Formula & Space group & Case & Functional & Result \\
\hline
orthorhombic molybdenum hemicarbide & - & at p = 2.5 GPa & LDA & density of states N(E) averaged over approximately EF ± 0.4 eV 0.547 states/eV per atom \\
monoclinic MoCrBi4 & C2 & uniaxial strain ε = +3% along [001] & PBEsol & density of states N(E) averaged over approximately EF ± 0.4 eV 0.791 states/eV per atom; largest atomic spin magnetic moment 3.107 Bohr magnetons; strain energy Es 6.209 meV per atom; σ_uniaxial (tensile > 0) 2.717 GPa \\
monoclinic WSeTe & Pm & - & PBE & density of states N(E) averaged over approximately EF ± 0.4 eV 0.297 states/eV per atom \\
trigonal Sn4Si4C5Ge3 & P3m1 & (0001) biaxial strain, ε = -2.4% & r2SCAN+rVV10 & density of states N(E) averaged over approximately EF ± 0.4 eV 0.146 states/eV per atom \\